DFT results

r²SCAN gives an O atom (bonded to 2 In and 1 Ga; 3.85 Å from the defect) at an O vacancy (charge 0; the missing O was bonded to 2 In, 1 Ga and 1 Zn; nearest metals In at 1.8 Å, Zn at 1.9 Å, Ga at 2.2 Å, In at 2.7 Å and Zn at 3.2 Å) in amorphous InGaZnO$_4$ (remark: not checked against measurements; a learned potential made the glass; with the core hole its sign may differ) an initial-state O 1s core-level binding energy shift relative to the O average in the defect-free film of -0.07 eV and a ΔE$_B$(O 1s, initial state) with respect to the same site in the defect-free cell of -0.19 eV.